According to r2SCAN, Na4Cl (R-3m) (spin-orbit: if heavy) has a lowest principal resistivity ρ_min at 300 K (phonon scattering only) of 7.35 micro-ohm cm, a ratio of the largest to the smallest principal resistivity of 35.96, a Ziman resistivity ρ_e-ph at T = 77 K (r²SCAN plus SOC correction, if any) of 2.25 micro-ohm cm, a (1/ρ)(dρ/dT) of the phonon-limited resistivity at 300 K in r2SCAN with any SOC correction of 0.345 % per K, a τ_Drude (300 K, r2SCAN, SOC-corrected where applicable) of 26.1 fs and a plasma energy ħω_p calculated with r2SCAN, including any SOC shift of 4.16 eV.
At the r2SCAN level, ZnCu2Y (P63/mmc) shows a lowest principal resistivity ρ_min at 300 K (phonon scattering only) of 19.79 micro-ohm cm, a ratio of the largest to the smallest principal resistivity of 2.11, a phonon-limited resistivity at 77 K from the Ziman formula (r2SCAN) of 4.47 micro-ohm cm, a phonon-limited temperature coefficient of resistivity α (r2SCAN, 300 K) of 0.351 % per K, a Drude relaxation time at 300 K (r2SCAN) of 6.6 fs and a Drude plasma frequency calculated with r2SCAN of 5.58 eV.